Task: estimate the r2SCAN result for Rb2Li2ThO4 (space group C2/m) (+2.25% biaxial strain in the (010) plane).
Answer: longest distance from O to its first shell of neighbours 2.331 Å and strain normal to the (010) plane -0.589 %

Task: estimate the r2SCAN result for brownmillerite-type In₂O₅Sr₂ (uniaxial [100] strain of -0.8%).
Answer: longest distance from O to its first shell of neighbours 2.648 Å and mean transverse strain 0.261 %

Q: What does r2SCAN+D3(BJ) give for triclinic Br₃INb₂O₂ (space group P1) (uniaxial [010] strain of +2%)?
A: The longest distance from O to its first shell of neighbours is 2.057 Å and the mean transverse strain is -0.547 %.

Q: What does r2SCAN give for foordite (tin niobate) (uniaxial [100] strain of -3.6%)?
A: The longest distance from O to its first shell of neighbours is 2.236 Å and the mean transverse strain is 0.954 %.

Q: What does r2SCAN give for SiO2 (space group P21/c) (-1.5% biaxial strain in the (100) plane)?
A: The longest distance from O to its first shell of neighbours is 1.615 Å and the strain normal to the (100) plane is 0.306 %.

Task: estimate the r2SCAN result for alpha-PbO2-type SnO2 (space group Pbcn).
Answer: longest distance from O to its first shell of neighbours 2.107 Å

Task: estimate the r2SCAN result for β-magnesium pyrovanadate (-1% biaxial strain parallel to (010)).
Answer: longest distance from O to its first shell of neighbours 1.811 Å and strain normal to the (010) plane 0.751 %

Q: What does HSE06 give for orthorhombic Ge₂O₈TiZr (space group Immm) (at p = 5 GPa)?
A: The longest distance from O to its first shell of neighbours is 2.052 Å and the change in volume is -2.028 %.

Task: estimate the r2SCAN result for triclinic GeHfO₇SiSn (space group P1).
Answer: longest distance from O to its first shell of neighbours 1.766 Å

Task: estimate the HSE06 result for orthorhombic AgCuFr₂O₄ (space group Amm2) (uniaxial [100] strain of +2%).
Answer: longest distance from O to its first shell of neighbours 1.994 Å and mean transverse strain -0.455 %

Task: estimate the r2SCAN result for orthorhombic O₇Si₂SrTi (space group Cmcm) (uniaxial [001] strain of -0.75%).
Answer: longest distance from O to its first shell of neighbours 1.665 Å and mean transverse strain 0.176 %

Q: What does HSE06 give for orthorhombic distrontium stannate (space group Cmce) (-2% biaxial strain parallel to (100))?
A: The longest distance from O to its first shell of neighbours is 2.045 Å and the strain normal to the (100) plane is 1.643 %.

Q: What does r2SCAN give for Li3TaO4 (space group C2/m) (+1% biaxial strain in the (001) plane)?
A: The longest distance from O to its first shell of neighbours is 2.419 Å and the strain normal to the (001) plane is -0.460 %.

Task: estimate the r2SCAN result for orthorhombic ditantalum pentoxide (space group Pmmn) (uniaxial [010] strain of +1.5%).
Answer: longest distance from O to its first shell of neighbours 2.235 Å and mean transverse strain -0.501 %

Q: What does r2SCAN give for Nb2MoO8 (space group P1) (+1.6% biaxial strain in the (001) plane)?
A: The longest distance from O to its first shell of neighbours is 2.152 Å and the strain normal to the (001) plane is -1.109 %.

Q: What does HSE06 give for monoclinic In₂O₇Ti₂ (space group C2/m) (-2% biaxial strain parallel to (001))?
A: The longest distance from O to its first shell of neighbours is 1.882 Å and the strain normal to the (001) plane is 2.217 %.